Computed values

1. V2MoAu, (100) film, about 9 Å thick (on the ordered crystal's own axes), with Ag for the outermost Au: r²SCAN (remark: doubtful) total magnetic moment per atom 0.3 μ_B/atom
2. GdGa2 in P6/mmm, (11-20) surface, 6.3 Å film: HSE06 total magnetic moment per atom 2.5 μ_B/atom
3. Ag4TiSc(101) slab in P4/mmm, tetragonal, 12.8 Å slab: r²SCAN total magnetic moment per atom 0.2 μ_B/atom
4. Fe4NbTi in P-3m1, trigonal: PBEsol (remark: doubtful) total magnetic moment per atom 0.2 μ_B/atom
5. MnNaRb2H6(11-20) slab in P-3m1, trigonal, 8.9 Å slab: HSE06 total magnetic moment per atom 0.2 μ_B/atom
6. Ni3Pt2Co(010) slab in Cm, monoclinic, 5.3 Å slab: r2SCAN+rVV10 (remark: doubtful: the cells may differ in a second way, such as a distortion that only some of them made, so their differences needn't come from the stated change) total magnetic moment per atom 0.9 μ_B/atom
7. Co6Ta2B(111) slab in Fm-3m, cubic, 8.5 Å slab: PBEsol total magnetic moment per atom 0.2 μ_B/atom
8. CuPt3Co2(101) slab in P4/mmm, tetragonal, 10.4 Å slab: r²SCAN total magnetic moment per atom 0.9 μ_B/atom